We ran rev-vdW-DF2 on CH3CH(CH3)OH* dissociation to CH3CH(CH2)OH* and H* on Ir(111) with 1.9 preadsorbed methylcyclopentadienyl groups per nm² (supercell area of 1.61 nm²) and found that its C–H distance in the transition state, breaking bond is 1.47 angstrom, its ν_imag of the transition state (magnitude, slab frozen) is 842 cm⁻¹, its net atomic Bader charges summed over the adsorbate in the transition state is 0.01 e and its change in forward activation energy on including zero-point energy is -0.15 eV.
We ran rev-vdW-DF2 on Ni(CH2CHCH2)(CH2CHCH) on Al-terminated Ni2Al3(10-11) and found that its net atoms-in-molecules (AIM) charge of the adsorbate is -3.23 e, its work function shift on adsorption at 1 adsorbate per 1.21 nm² is -0.03 eV and its highest unscaled harmonic adsorbate frequency ω_max is 3087 cm⁻¹.
We ran rev-vdW-DF2 on the band of the O-H stretch of hydrogen-bonded OH bonded to two Hf (the higher in wavenumber of 2 such; one mode per cell) at the reacting site after the step O-H* + SiCl4 → O-SiCl3* + HCl on hydroxylated m-HfO2(-111) with 2.3 terminal and 2.3 bridging OH groups per nm² (1.3 nm² surface cell) (remark: the product may have lower forms) and found that its ⟨d⟩ of the stretching bonds is 0.995 angstrom.
We ran HSE06 hybrid DFT on the (Au_Si + Sn_Si) complex in Si (charge +1, spin 1, about C3v symmetry, nucleus: Si with 4 Si at 2.35 to 2.36 Å, 5.94 Å from the atom with the most spin, mean of 6 alike) (remark: the ground state is unsure) and found that its Voronoi spin population of the atom is 0.032 electrons, its local s-channel spin population (PAW-sphere projection) is 0.002 electrons, its PAW-sphere p spin population of the atom is 0.013 electrons and its d-orbital spin population in the atom's PAW sphere is 0.001 electrons.
We ran RPBE//rev-vdW-DF2 on adsorbed MoO2Br on the Si-terminated (110) surface of Mo3Si at a preadsorbed Si coverage of 17.7 atoms nm⁻² (supercell area of 1.35 nm²) (remark: the same calculation in rev-vdW-DF2 missed its lab check on clean surfaces; the surface itself rearranges; the search may have missed a lower arrangement of the layer) and found that its adsorbate binding energy (negative = attractive) is -2.22 eV.
We ran LC-ωPBE-D3(BJ)/SMD//B3LYP-D4 on SiF3–OSi(OH)3 + H3O⁺(aq) (Si–O acid hydrolysis, SiO2 cluster model) (no extra explicit H2O, [etchant] = 1 M, associative mechanism) (remark: this method missed its lab check; the change with temperature is unreliable; with so few waters the barrier may be far off) and found that its log10 of the Eyring rate constant per bond (s⁻¹) at 80 °C and 1 M etchant is -4.9 and its log10 of the Eyring rate constant per bond (s⁻¹) at 160 °C and 1 M etchant is -2.7.
We ran r²SCAN+rVV10 on Zr-site co-substituted SrZrO3 perovskite (1 Ga + 1 Ta, 8-f.u. cell) (most stable configuration found, fully relaxed, P-1 symmetry, pseudocubic a ≤ b ≤ c) (remark: this method missed its lab check) and found that its polar soft-mode frequency ω_SM along a is 209 cm⁻¹, its frequency of the soft mode polarized along b is 221 cm⁻¹, its polar soft-mode frequency ω_SM along c is 68 cm⁻¹, its soft-mode fraction of the ionic dielectric constant along a is 0.19, its soft-mode share of the b-axis lattice permittivity is 0.16 and its soft-mode share of the c-axis lattice permittivity is 0.15.
We ran transition-state theory on PBEsol with r²SCAN+rVV10's prefactor on an individual Ag adatom at the Al(111) B-step with triangular microfacets (remark: the same calculation in r2SCAN+rVV10 missed its lab check on barriers; the prefactor is assumed, and may be tenfold off; only a scale, as the barrier is under 3 kT) and found that its Γ_ex per path for step descent at 25 °C is 2.9e+11 s⁻¹, its Γ_ex per path for step descent at 100 °C is 3.9e+11 s⁻¹, its Γ_ex per path for step descent at 250 °C is 5.7e+11 s⁻¹ and its Γ_ex per path for step descent at 400 °C is 7e+11 s⁻¹.